rev-vdW-DF2//r²SCAN+rVV10 predicts that the reaction O-Hf(C5H5)(NMe2)2* + H2O → O-Hf(C5H5)(NMe2)(OH)* + HNMe2 (co-reactant's ligand exchange; following O-H* + HfCp(NMe2)3 → O-Hf(C5H5)(NMe2)2* + HNMe2; the grafted Hf is bonded to two O of the surface) on hydroxylated m-ZrO2(-111), OH_br density = 4.5 nm⁻² (br = bridging) (surface supercell of 1.33 nm²) (remark: r2SCAN+rVV10 missed its lab check on barriers; a higher saddle may lie on the way; the barrier may be largely the molecule's release from another site) has an activation barrier (from the adsorbed state) of 0.80 eV, a transition-state energy (relative to the separated reactants) of -0.30 eV, a reverse barrier (from the adsorbed products) of 1.03 eV and an overall barrier (largest rise from any state to a later one, desorption included) of 0.86 eV. r²SCAN+rVV10 gives a slab model of the tetragonal HfO2 (101) surface (P42/nmc, free-standing, 2 cation layers) (orientation given for a 3.6 × 3.6 × 5.2 Å bulk cell, each surface carrying 4 adsorbed H2O per 45 Å²) (remark: the same calculation in HSE06 missed its lab check; it may have no barrier to the lower form; sensitive to the arrangement of H; only metastable; the k-mesh can miss a band edge) an ionisation energy (from the bulk band edge, mean of both faces) of 5.88 eV. LDA gives a 4-layer stack of InSe in AbbA BccB CaaC AbbA stacking (sites lettered from the bottom, anions in capitals, in an applied vertical field D/ε0, positive upward, atoms held fixed) (remark: not checked against measurements) an out-of-plane electronic polarizability per area over ε0 (slope of the potential step against the field) of 29.34 Å. HSE06 on r²SCAN geometries predicts that InGaZnO4 (R3m) with F on 6.25% of the O sites (3.1×10²¹ cm⁻³) (crystal with Ga and Zn in separate layers, periodic array of neutral dopants, site beside 1 Ga and 3 Zn, at the undoped r2SCAN lattice, site symmetry 3m, no spin-orbit coupling) (remark: not checked against measurements; another form is close in energy, and other methods may prefer it) has a shift of the valence band edge on doping (aligned at the host's cores) of -0.270 eV, a spectral weight kept by the valence band edge of 59 %, a share of the valence band edge on F of 0.5 %, a shift of the conduction band edge on doping (aligned at the host's cores) of -0.436 eV, a spectral weight kept by the conduction band edge of 98 % and a share of the conduction band edge on F of 1.0 %. rev-vdW-DF2 gives SiH4 adsorbed on Mo(110) precovered with 6.2 Br per nm² (1.12 nm² cell) (remark: this method missed its lab check on clean surfaces; an adsorbed state may be short-lived; it may split as it lands) an adsorption energy (negative if bound) of -1.28 eV and a change in adsorption energy from the clean surface (positive if weaker) of 1.17 eV. harmonic transition-state theory on r²SCAN+rVV10//rev-vdW-DF2 gives loss of one H atom from adsorbed SiHN(CH3)2 to the surface, forming SiN(CH3)2* and H*, on Si-terminated Mo3Si(110) (remark: the same calculation in rev-vdW-DF2 missed its lab check on barriers) a log10 of the forward rate constant in s⁻¹ (200 °C) of 10.5, a log10 of the forward rate constant in s⁻¹ (300 °C) of 11.0 and a log10 of the forward rate constant in s⁻¹ (400 °C) of 11.4. r2SCAN predicts that P42/nmc tetragonal HfO2 containing 12.5% indium and 12.5% tantalum on the metal sites (no applied stress, one SQS realization with cell contents Hf24In4Ta4O64) (remark: not checked against measurements; the tetragonal cell is distorted, and is tetragonal only on average) has a shortest edge of the pseudocubic cell of 5.066 Å, a middle edge of the pseudocubic cell of 5.074 Å and a longest edge of the pseudocubic cell of 5.275 Å. r2SCAN predicts that an O atom (bonded to 1 In, 1 Ga and 1 Zn; to 1 In, 2 Ga and 1 Zn without the defect; 3.85 Å from the defect) at interstitial H (charge -1; as a hydroxyl; nearest metals Ga at 2.5 Å, Ga at 2.6 Å, Ga at 2.6 Å, In at 2.9 Å and In at 2.9 Å) in amorphous In-Ga-Zn oxide (In:Ga:Zn = 2:3:1) (remark: not checked against measurements; a learned potential made the glass; it may ionize in a larger cell; metals trap two of the electrons, and in HSE06 such forms are almost never as stable as charge +1; without the cell's charged background, about 0.2 eV higher per unit of positive charge; with the core hole its sign may differ) has an initial-state O 1s binding-energy shift (relative to its element's mean in the defect-free film) of 0.07 eV and an initial-state O 1s binding-energy shift (relative to the same atom without the defect) of -0.33 eV.